PET-OMAD-S (machine-learned potential) gives HfPd2 (I4/mmm) (+2.4% biaxial strain in the (001) plane, other dimensions held) a strain energy of 19.91 meV atom⁻¹ and a mean in-plane stress σ∥ (positive = tensile) of 7.601 GPa.